HSE06 run on HfO2 in Pca21, Zr on Hf's site finished: nearest-neighbour Zr–O distance, charge state 0 = 2.02 Å, off-center displacement of Zr (charge state 0) = 0.01 Å, nearest-neighbour Zr–O distance, charge state -4 = 2.08 Å, off-center displacement of Zr (charge state -4) = 0.47 Å